Simulation summary

According to DD-PBE0 on HSE06 geometries, a Hf atom occupying an Al lattice site paired with a missing Al atom in θ-Al2O3 (C2/m) (charge -1, spin 1/2, on the Al site with 4 O at a mean 1.77 Å and the Al site with 6 O at a mean 1.93 Å, about Cs symmetry, nucleus: Al with 6 O at 1.84 to 2.05 Å, 1.89 Å from the atom with the most spin, mean of 2 alike) has an e²qQ/h of ²⁷Al of 3.69 MHz and a Voronoi spin population of the atom of -0.005 electrons.

According to hybrid DFT (HSE06), an interface-adjacent O vacancy for o-HfO2(100) on a-SiO2 (at a depth of 5.7 Å inside the orthorhombic HfO2, measured from interface 2, with 3 Hf nearest neighbours) (remark: one site in one model; this method missed its lab check) has a (+1/0) charge transition level above the VBM of orthorhombic HfO2 of 4.08 eV, an E_CBM(orthorhombic HfO2) − ε(+1/0) of 1.95 eV, an ε(+1/0) − E_VBM, a-SiO2 of 4.48 eV, a trap level (+1/0) below E_C of a-SiO2 of 2.99 eV, a (0/-2) charge transition level above the VBM of orthorhombic HfO2 of 5.32 eV and an E_CBM(orthorhombic HfO2) − ε(0/-2) of 0.71 eV.

According to binary-encounter-Bethe (BEB) theory on G0W0 levels//ωB97X-D3(BJ), gaseous CoCp(SMe2) (name: (cyclopentadienyl)(dimethyl sulfide)cobalt) (remark: not checked against measurements) has a 8 eV total electron ionisation (EI) cross-section of 0.522 Å², a 10 eV total electron ionisation (EI) cross-section of 1.65 Å², a 12 eV total electron ionisation (EI) cross-section of 2.96 Å², a 15 eV total electron ionisation (EI) cross-section of 5.80 Å², a 20 eV total electron ionisation (EI) cross-section of 11.3 Å² and a 30 eV total electron ionisation (EI) cross-section of 19.5 Å².

At the r²SCAN+rVV10 level, the reaction MoCl4* → MoCl3* + Cl* (further dissociation; following MoCl5 → MoCl4* + Cl*; the grafted Mo is bonded to three Rh of the surface) on clean Rh(111) (0.99 nm² surface cell) (remark: not checked against measurements; r2SCAN+rVV10's magnetism here may be an artefact) shows an E_rxn of 0.26 eV and a ΔE to the best-site product found of -0.09 eV.

At the r²SCAN+rVV10 level, a surface O atom (bonded to 2 Zr, and to C of the adsorbate; level with the adsorbate-free surface's top heavy atom) beside intact adsorbed dicobalt hexacarbonyl tert-butylacetylene on pristine monoclinic ZrO2(-111) (surface coverage 0.75 nm⁻²) (remark: at best metastable, as a reacted form is lower) shows a smallest bonded O–Zr distance of 2.13 angstrom, a length of the longest oxygen–zirconium bond of 2.30 angstrom and a bond length between surface O and adsorbate C of 1.32 angstrom.

At the LAK on r²SCAN geometries level, an In atom (bonded to 6 O; 2.68 Å from the defect) (the higher in coupling of 2 such) at interstitial H (charge +1; as a hydroxyl; nearest metals In at 2.6 Å, In at 2.7 Å, In at 2.7 Å, In at 3.0 Å and In at 3.1 Å) in amorphous phase of In-Ga-Zn-O with 4:1:1 cation stoichiometry (remark: such values missed their lab check, which had only other elements; a learned potential made the glass) shows a C_Q(¹¹⁵In) of 70 MHz.

According to ωB97M-V//ωB97X-D3(BJ), the gas-phase ligand exchange Ir(CH2CHCHCH2)Cp + Al(CH3)3 → Ir(CH2CHCHCH2)(CH3) + Al(CH3)2Cp (remark: not checked against measurements) has a H(TS) − ΣH(isolated starting reactants) at 298 K for step 1 of 2 on the singlet path of 83.2 kJ mol⁻¹.

At the rev-vdW-DF2 level, the band of the C-H stretch of CH bonded to two C and two Ru (one mode per cell) at the reacting site after the step RuCp2 → Ru(C5H5)* + C5H5* on clean Ru(0001) (cell area 1.0 nm²) (remark: such values missed their lab check in r2SCAN+rVV10; the product may have lower forms) shows a harmonic vibrational frequency of 3045 1/cm.

According to PBEsol on rescaled r²SCAN geometries, a single B atom inserted into amorphous TiSi (in one cell, at the highest saddle of the easiest endless path, with nearby atoms Si 1.96, Ti 2.06, Ti 2.21, Ti 2.28, Ti 2.33 Å away, without zero-point energy) (remark: not checked against measurements; the chain of hops may not join up in DFT; for H in metallic glasses such barriers are mostly above the measured ones; a learned potential made the glass) has an activation energy of permeation per atom, relative to α-rhombohedral B of 1.56 eV and a diffusion barrier of 2.24 eV.

At the HSE06 ΔSCF on r²SCAN geometries level, a La atom occupying a Hf lattice site paired with a H interstitial defect in ordered Hf0.5Zr0.5O2 (Pc) (polar orthorhombic phase, Hf and Zr in alternate (001) planes, charge 0, atom: O with 2 Zr at 2.13 to 2.23 Å, 1 Hf at 2.17 Å and 1 La at 2.45 Å, 2.4 Å from the defect) (remark: such values missed their lab check) shows an O 1s core-level shift relative to the same site in the perfect crystal of -0.33 eV and an O 1s XPS chemical shift vs. the mean of all oxygen sites in the defect-free crystal of -0.09 eV.

At the r²SCAN with half a core hole level, an O atom (neighbours Zn at 2.08 Å (which has 4 O), In at 2.15 Å (6 O), In at 2.18 Å (6 O), In at 2.23 Å (6 O); 2.7 Å from the defect) at an O vacancy (charge +2; the missing O was bonded to 1 Ga and 3 Zn; nearest metals Zn at 2.4 Å, Zn at 2.5 Å, Zn at 2.6 Å, Ga at 2.7 Å and In at 3.1 Å) in amorphous In-Ga-Zn oxide (In:Ga:Zn = 3:2:1) (1 eV broadening, energy scale calibrated to ZnO's measured peak) (remark: such values missed their lab check; a learned potential made the glass) shows an O K-edge onset energy (σ = 0.25 Mb) of 531.43 eV, an O K-edge XAS intensity-weighted average energy (IWAE, 528–548 eV) of 538.30 eV, a 1st peak energy in O K-XANES (of 2 peaks) of 533.1 eV and an energy of the 2nd of 2 maxima in the oxygen K-edge X-ray absorption spectrum of 540.1 eV.

At the rev-vdW-DF2 level, F incorporated interstitially just under the mixed Si–Ti termination of TiSi(210) (axes b < c < a, the most weakly bound atom of an adsorbed layer of 5.1 F atoms/nm² (5 per cell), with the others left on the surface, most stable site 2.15 to 4.3 Å deep) shows a largest shift in a host atom's position caused by all fluorine atoms in the cell of 0.86 angstrom and an elastic energy stored in the cell's host lattice by all its fluorine atoms of 3.75 eV.